[PBEsol on r2SCAN geometries] Cu substituting for Ti in amorphous TiN, site average (remark: not checked against measurements; a learned potential made the glass; sites were chosen for an easy hop of the host's atom): dopant–vacancy pair binding energy, adjacent Ti vacancy, positive if attractive = -0.24 eV
[ωB97M-V//ωB97X-D3(BJ)] gaseous SiCl4(PMe3), name: tetrachloro(trimethylphosphine)silicon: energy of the optimised cation (weakly bound fragments) relative to the cation at the neutral geometry = -1.80 eV
[r2SCAN with HSE06 band edges] diamond-cubic Ge, substitutional platinum dopant, at the chemical-potential limit giving the lowest formation energy, Δμ(Pt) = -1.02 eV, Δμ(Ge) = 0 eV (elemental references) (remark: an unsure finite-size correction; not checked against measurements): formation energy at the VBM for charge state 0 = 1.37 eV, formation energy at the VBM for charge state -1 = 1.85 eV, formation energy at the VBM for charge state -2 = 2.62 eV, formation energy (E_F = E_g/2) = 1.37 eV
[r2SCAN with semicore states] amorphous GaZnO_x (Ga/Zn = 1/5), Zn atom (bonded to 4 O at 1.91 to 2.02 Å) (the highest in coupling of 3 such), quenched structure 1, no defects (remark: such values missed their lab check; a learned potential made the glass): ⁶⁷Zn NQCC (C_Q) = 24.9 MHz